[r²SCAN+D3(BJ)] Nb3Se2 (space group I4/mmm): unit-cell parameter a = 3.394 Å, c lattice constant = 16.72 Å, density = 7.530 g/cc, ⟨dNN⟩ = 2.699 Å, average interlayer spacing = 8.359 Å
[PBEsol] rhombohedral Co6Pd (space group R-3m): unit-cell parameter a = 2.516 Å, c lattice constant = 42.69 Å, density = 9.792 g/cc, ⟨dNN⟩ = 2.437 Å, shortest nearest-neighbor distance = 2.417 Å
[PBEsol] powellite (calcium molybdate), lutetium substituting for molybdenum, substitution level 1/8: unit-cell parameter a = 5.242 Å, c lattice constant = 11.29 Å, average of the 4 shortest interatomic distances from the doping site = 2.075 Å, atomic volume change ΔΩ/Ω0 = 1.285 %
[r²SCAN] tetragonal HfZr4TiN6 (space group P4mm), selenium substituting for nitrogen (site 6 of 6), substitution level 1/24: unit-cell parameter a = 3.239 Å, c lattice constant = 13.70 Å, average of the 6 shortest interatomic distances from the doping site = 2.496 Å, atomic volume change ΔΩ/Ω0 = 3.002 %
[r²SCAN] triclinic SrCl4 (space group P-1): unit-cell parameter a = 5.322 Å, c lattice constant = 7.861 Å
[r²SCAN] Ga3AlNP3 (space group Cm): unit-cell parameter a = 6.420 Å, lattice constant b = 3.709 Å, c lattice constant = 12.32 Å, density = 3.943 g/cc, ⟨dNN⟩ = 2.207 Å, average distance from Ga to the nearest atom = 2.156 Å
[r²SCAN] YCu7O12 (space group Im-3): unit-cell parameter a = 7.223 Å
[r²SCAN] Zr2V3Ir (space group P63/mmc), Hf substituting for Zr, 8.33% Hf: unit-cell parameter a = 5.188 Å, c lattice constant = 8.481 Å, average of the 16 shortest interatomic distances from the doping site = 3.068 Å, atomic volume change ΔΩ/Ω0 = -0.168 %